Simulation summary

compound & space group & case & method & result \\
\hline
GaAlSTeSe & No. 1 & - & DFT-r2SCAN & longest center-to-vertex distance in the Ga coordination polyhedron 2.653 Å \\
YGaI2Cl2 & No. 2 & - & r2SCAN+rVV10 & longest center-to-vertex distance in the Ga coordination polyhedron 3.272 Å \\
Sc3Pt2Ga & No. 71 & (010) in-plane biaxial strain of +1% & DFT-r2SCAN & longest center-to-vertex distance in the Ga coordination polyhedron 3.588 Å; out-of-plane strain ε⊥ for the (010) orientation -1.123 % \\
LaZn2GaAl & No. 44 & - & DFT-r2SCAN & longest center-to-vertex distance in the Ga coordination polyhedron 2.609 Å \\
Mn5Ga & No. 65 & - & DFT-PBEsol & longest center-to-vertex distance in the Ga coordination polyhedron 2.950 Å \\
HfCuGa2 & No. 63 & P = 2 GPa & DFT-r2SCAN & longest center-to-vertex distance in the Ga coordination polyhedron 3.228 Å; relative volume variation -1.494 % \\
Mg3GaSn4 & No. 47 & (001) in-plane biaxial strain of +1% & DFT-r2SCAN & longest center-to-vertex distance in the Ga coordination polyhedron 3.227 Å \\
Zr3Ga3Al2 & No. 47 & (100) in-plane biaxial strain of +0.75% & DFT-r2SCAN & longest center-to-vertex distance in the Ga coordination polyhedron 3.195 Å; out-of-plane strain ε⊥ for the (100) orientation -0.573 % \\
Ga2In2B2AsSb5 & No. 25 & P = 1.5 GPa & DFT-r2SCAN & longest center-to-vertex distance in the Ga coordination polyhedron 2.613 Å; relative volume variation -2.461 % \\
In3Ga4SbAs6 & Cm & +1% biaxial strain in the (001) plane & DFT-r2SCAN & longest center-to-vertex distance in the Ga coordination polyhedron 2.638 Å; out-of-plane strain ε⊥ for the (001) orientation -0.536 % \\
Mg6Pd2AlGa & Pmm2 & +0.5% uniaxial strain along [010] & DFT-r2SCAN & longest center-to-vertex distance in the Ga coordination polyhedron 3.009 Å; mean transverse normal strain -0.087 % \\
InAl2GaSb3As & No. 6 & (001) in-plane biaxial strain of +2% & DFT-r2SCAN & longest center-to-vertex distance in the Ga coordination polyhedron 2.739 Å; out-of-plane strain ε⊥ for the (001) orientation -1.276 % \\